Simulation summary

Crystal, Space group, Case, Functional, Remark, Result
Ba4AgGe, C2/c, "(001) surface, 6.2 Å film", r2SCAN, -, mean distance to the closest neighbouring atom 3.240 angstrom; distance between the top and bottom atomic planes of the slab 3.581 angstrom; shortest interatomic distance 3.037 angstrom
AgNi7B4, #71, close pair, AM05, -, "near-Fermi-level density of states (DOS, window half-width ≈ 0.4 eV) 0.588 states/eV per atom"
Nb3SiN, Cmcm, "neutral N vacancy, 30-atom cell, from the pure elements", PBEsol, -, defect formation energy 2.65 eV
Cr2ScTe4(110) surface, #12, 11.3 Å film, PBEsol, -, magnetic moment 1.00 μ_B/atom
Li2CrF6, P42/mnm, "Pd substituting for Li, 1 in 8", r2SCAN+rVV10, -, ΔE_sub 4.31 eV
CsNaLi4Bi2, P3m1, -, PBEsol, -, calculated band gap 0.00 eV
La2Ir2Ni, C2/m, "Co substituting for Ir, 1 in 12", BEEF-vdW, -, "near-Fermi-level density of states (DOS, window half-width ≈ 0.4 eV) 0.702 states/eV per atom"
HfZrNbS6, P312, "sheet, 1 layer", vdW-DF-cx, -, E_vac − EF 5.52 eV
ordered In0.25Ga0.75Te0.75S0.25, #156, "neutral Te self-interstitial, 32-atom cell, from the pure elements", r2SCAN, doubtful: it includes the strain energy of another functional's geometry, defect formation energy 2.17 eV
Hg3AsS4Cl, #186, "O-for-Cl substitution, 1 in 4", r2SCAN, doubtful: it relaxed to a cell whose proportions differ from the given one's by over 8%, total magnetic moment per cell 1 μB; maximum spin magnetic moment on a single atom 0.139 μB
PtSTe, P21/m, "neutral Pt vacancy, 24-atom cell", WC, -, "near-Fermi-level density of states (DOS, window half-width ≈ 0.4 eV) 0.381 states/eV per atom"
Ga2BN3, Amm2, -, rev-vdW-DF2, doubtful: the cell and its end members may not have kept one structure, "E_mix (ref. BN and GaN, both P-6m2) 67.27 meV atom⁻¹"
Sb6S2Te7, #2, "neutral S self-interstitial, 30-atom cell, from the pure elements", PET-OMAD-S+D3(BJ) (machine-learned potential), -, defect formation energy 0.91 eV
PtCoW2(100) surface, #139, 9.4 Å film, BLYP, -, "near-Fermi-level density of states (DOS, window half-width ≈ 0.2 eV) 0.980 states/eV per atom"
Mo2VZr3Ge4, #38, -, TM, -, volume 16.8 Å³ per atom
CuZrGe, #62, "Hf-for-Zr substitution, 1 in 8", MACE-MPA-0 (machine-learned potential), -, ΔE_sub 0.26 eV
ZrTi4, I4/m, "(101) surface, 10.5 Å film", optB88-vdW, doubtful: it includes the strain energy of another functional's geometry, surface formation energy 2.07 J m-2
Hf2TiOs, P4/mmm, -, r2SCAN, -, lattice constant a 3.225 angstrom; c 7.080 angstrom; density 13.42 g/cm³; mean distance to the closest neighbouring atom 2.843 angstrom; mean interatomic distance between osmium and its 8 nearest neighbouring atoms 2.796 angstrom
Nb4Mo, -, "(110) film, about 10 Å thick ({310} on the underlying cubic axes), with W for the outermost Nb", HSEsol, -, calculated band gap 0.00 eV
Bi3GaO6, P21/c, -, PBEsol, -, "lattice constant a 5.512 angstrom; b-axis lattice constant 6.165 angstrom; c 9.727 angstrom; density 9.539 g/cm³; mean distance to the closest neighbouring atom 2.093 angstrom; ∠(a, c) of the conventional cell 123.4 °"
Ru3Sc3Ge2Si(10-10) surface, #189, 6.0 Å film, WC, -, E_vac − EF 3.63 eV
CoNi3, #194, -, HSE12s, doubtful: the cell isn't fully relaxed, volume 12.7 Å³ per atom
AlAg3, #15, "neutral Al antisite on the Ag site (next to 9 Ag and 3 Al), 32-atom cell", LDA, -, "near-Fermi-level density of states (DOS, window half-width ≈ 0.4 eV) 0.272 states/eV per atom"
Ni3PdTi2ZrP4, #6, -, SevenNet-l3i5 (machine-learned potential), -, shear sound speed (polycrystalline) 3.137 km/s; Debye characteristic temperature from elastic data 431.2 K
LiH3N3C3O3Cl, #160, "neutral H-site vacancy, 28-atom cell, from the pure elements", PBEsol, -, defect formation energy 3.07 eV
SnIn5Sb3Te, #1, -, PET-OMat-S (machine-learned potential), -, volume 37.2 Å³ per atom
CaCu2O3, Pmmn, "F substituting for O (4-fold site), 1 in 24", SevenNet-0 (machine-learned potential), -, ΔE_sub -1.00 eV
carbon nitride imide (HC2N3), -, "(110)-oriented surface, 11.6 Å film", HSE06, -, surface formation energy 0.36 J m-2
BiAu(110) surface, #225, 6.2 Å film, v2-sregTM, "doubtful: the k-mesh, or the interpolation on it, may be too coarse", E_vac − EF 4.35 eV
CuPtFe(110) surface, #44, 8.6 Å film, PBEsol+DMFT, -, largest persistent d-electron local moment in the paramagnet 2.820 μB; max. instantaneous d moment 2.952 μB
Ba4CaTe5, -, "(11-20) film, about 10 Å thick ({110} on the underlying cubic axes), with Pb for the outermost Ba", HISS, -, ionization potential 5.65 eV
BaMgS2, Pmmn, "(001) surface, 9.4 Å film", mBEEF, doubtful: it includes the strain energy of another functional's geometry, surface formation energy 0.39 J m-2